DFT results

[DFT (PBEsol)] AuSr2LiO4 (space group P4/mmm, tetragonal), -1% (001) biaxial strain (remark: doubtful: two programs disagree under PBEsol): average electron effective mass = 1.10 mₑ
[SCAN+rVV10] CaY2ZrO6 (space group R3): average electron effective mass = 0.69 mₑ
[HSE12] NaICl2 (space group P6_3/mmc, hexagonal): average electron effective mass = 0.58 mₑ
[DFT (PBEsol)] Tl2S5 (space group C2/m, monoclinic), lattice fixed to that of Tl2Se5 (remark: doubtful): average electron effective mass = 0.36 mₑ
[PBEsol+D3(BJ)] C5N4 (space group R3c, rhombohedral) (remark: doubtful): average electron effective mass = 3.34 mₑ
[WC] Ca2Sr2SiGe (space group Imma, orthorhombic), under biaxial strain of +3% in the (001) plane, other dimensions fixed: average electron effective mass = 0.27 mₑ
[SCAN+rVV10] Bi2TaSbO8 (space group P2/c): average electron effective mass = 1.02 mₑ
[r2SCAN meta-GGA] orthorhombic InS: average electron effective mass = 0.35 mₑ [lab value: electron mass = 0.4 m_e (orthorhombic)]
[EV93] C16H8N2 (space group P-1, triclinic), under 1 GPa: average electron effective mass = 2.36 mₑ
[rev-vdW-DF2] N (space group C2/m, monoclinic), under 1.5 GPa: average electron effective mass = 1.64 mₑ
[rVV10] C4H6N2Te2Ge (space group Pmmn) (remark: doubtful: it relaxed to a cell whose proportions differ from the given one's by over 8%): average electron effective mass = 1.17 mₑ
[DFT (PBEsol)] NiPtHf2Ge2 (space group R3m, rhombohedral), lattice fixed to that of Ti2PtNiGe2: average electron effective mass = 1.17 mₑ
[DFT (PBEsol)] Y2S2Te (space group I4/mmm, tetragonal): average electron effective mass = 0.23 mₑ
[r2SCAN meta-GGA] B2Se3 (space group P3_121, trigonal) (remark: doubtful): average electron effective mass = 1.46 mₑ
[GLLB-SC] Pb2BaTe3 (space group P-3m1, trigonal): average electron effective mass = 0.22 mₑ
[MS-PBEl] shcherbinaite (V2O5), +1.5% [001]/[010] shear strain: average electron effective mass = 2.80 mₑ
[r2SCAN meta-GGA] Pt2SnTiS8 (space group C2/m, monoclinic), uniaxial strain ε = +1.6% along [001]: average electron effective mass = 0.41 mₑ
[r2SCAN meta-GGA] Au2SrBaS2H2 (space group P4mm, tetragonal): average electron effective mass = 0.27 mₑ
[r²SCAN+D3(BJ)] BTe3O3F15 (space group P6_3/m, hexagonal), +3% (0001) biaxial strain: average electron effective mass = 1.21 mₑ
[rVV10] C22H18O2 (space group P-1), at 4 GPa (remark: doubtful): average electron effective mass = 4.05 mₑ
[r2SCAN meta-GGA] PbIn2CaCl6 (space group R3, rhombohedral): average electron effective mass = 1.29 mₑ
[TASK] Zn3HgSe2Te2 (space group Pmm2, orthorhombic): average electron effective mass = 0.13 mₑ
[r²SCAN+rVV10] SnIn2F4 (space group I4/mmm, tetragonal): average electron effective mass = 0.27 mₑ
[r²SCAN+D3(BJ)+SOC] C2H6Se6 (space group P21/c), -1.5% uniaxial strain along [010]: average electron effective mass = 1.39 mₑ